{"compound": "Ba6SnO8", "space_group": "Fm-3m, no. 225", "system": "+1.5% equibiaxial strain in (001)", "method": "PET-MAD-S 1.6 (machine-learned potential)", "strain energy [meV atom⁻¹]": 4.173, "mean biaxial stress (tension positive) [GPa]": 2.079}
{"compound": "γ-MnS", "space_group": "P63mc", "system": "at 0.5 GPa", "method": "hybrid DFT (HSE06)", "remark": "not the ground state; doubtful", "calculated bandgap energy [eV]": 1.86}
{"compound": "C16H8Br2N2O2", "space_group": "P21/c, no. 14", "method": "TASK", "hole effective mass (harmonic mean over directions) [m0]": 6.609}
{"compound": "ZrSnSe2S2", "space_group": "P-4, no. 81", "system": "under 1.5 GPa", "method": "DFT (r2SCAN)", "remark": "doubtful", "hole effective mass (harmonic mean over directions) [m0]": 1.114}
{"compound": "K2TiBr4I2", "space_group": "C2/m", "system": "at 6 GPa", "method": "DD-r2SCANH", "calculated bandgap energy [eV]": 2.22}
{"compound": "HfRhIn5", "space_group": "P4/mmm, no. 123", "system": "under 1 GPa", "method": "DFT (r2SCAN)", "V/N [Å3/atom]": 21.4}
{"compound": "La5Zn2Sn", "space_group": "I4/mcm", "method": "DFT (PBEsol)", "single-crystal elastic constant C33 [GPa]": 66.13, "single-crystal elastic constant C44 [GPa]": 15.93, "ν (Hill average)": 0.331, "longitudinal acoustic velocity (polycrystalline average) [km s⁻¹]": 3.166, "vt (polycrystal) [km s⁻¹]": 1.593, "θD from elastic constants [K]": 173.1}
{"compound": "HfTi2Pd4Sb4", "space_group": "Ama2, no. 40", "method": "PET-OMat-S (machine-learned potential)", "B0 [GPa]": 101}